Computed values

crystal	space group	system	method	remark	result
MgSc2In	P4/mmm	Zn at the In position (ZnIn), 1 out of 8	r²SCAN	doubtful: the average over energy may be far from the value at the Fermi level itself, and can even change the other way	average DOS within approximately ±0.4 eV of the Fermi level 0.794 states/eV per atom
SrRh2SiGe	Cmme	As at the Si position (AsSi), 1 out of 6	rev-vdW-DF2	-	average DOS within approximately ±0.4 eV of the Fermi level 0.559 states/eV per atom
D022 TaPd3	-	Sc at the Ta position (ScTa), x_Sc = 20%	r²SCAN	-	average DOS within approximately ±0.4 eV of the Fermi level 0.373 states/eV per atom
ScRh2PtB	P2/m	Zn at the Pt position (ZnPt), 1 out of 6	r²SCAN+SOC	-	average DOS within approximately ±0.4 eV of the Fermi level 0.232 states/eV per atom
Ta4Al5	I4/mmm	-	HSE06	-	average DOS within approximately ±0.4 eV of the Fermi level 0.307 states/eV per atom
Y4AgSeS2	P2/m	Cl substituting for S (site 2 of 2), 1 in 8	PBEsol	-	average DOS within approximately ±0.4 eV of the Fermi level 0.539 states/eV per atom
Cu2PdSn	Pmn2_1	neutral antisite Pd on the Sn sublattice (PdSn), 32 atoms/cell	BEEF-vdW	-	average DOS within approximately ±0.4 eV of the Fermi level 0.368 states/eV per atom
MgCuIn4	I4/mcm	neutral Cu vacancy (VCu), 24 atoms/cell	PBEsol	-	average DOS within approximately ±0.4 eV of the Fermi level 0.362 states/eV per atom
CaNb6Sn6	P6/mmm	-	HSEsol	-	average DOS within approximately ±0.4 eV of the Fermi level 0.347 states/eV per atom
MnFe6Co	I4/mmm	neutral Fe vacancy (VFe) (next to 2 Co, 4 Fe and 2 Mn), 32 atoms/cell	r²SCAN	-	average DOS within approximately ±0.4 eV of the Fermi level 0.666 states/eV per atom; near-E_F spin polarization -55.99 %; total magnetization of the cell 83.35 Bohr magnetons; largest local spin magnetic moment μ_spin 3.604 Bohr magnetons
Li2Tl	Cmcm	-	WC	-	average DOS within approximately ±0.4 eV of the Fermi level 0.291 states/eV per atom
RhPd3Ge4	Pm	-	LDA	-	average DOS within approximately ±0.4 eV of the Fermi level 0.295 states/eV per atom
Mn4PdNi5	Pmmm	-	HSE06	doubtful: it relaxed to a cell whose proportions differ from the given one's by over 8%	average DOS within approximately ±0.4 eV of the Fermi level 0.179 states/eV per atom; near-E_F spin polarization 31.84 %; largest local spin magnetic moment μ_spin 4.087 Bohr magnetons
FeAl5	I4/mcm	-	HISS	-	average DOS within approximately ±0.4 eV of the Fermi level 0.388 states/eV per atom
Mg7In	P-6m2	Sn at the Mg position (SnMg) (site 2 of 3), x_Sn = 2.38%	PBEsol	-	average DOS within approximately ±0.4 eV of the Fermi level 0.424 states/eV per atom
Sc4C2SSe	P-6m2	Si at the C position (SiC), 1 out of 8	HSE06	-	average DOS within approximately ±0.4 eV of the Fermi level 0.053 states/eV per atom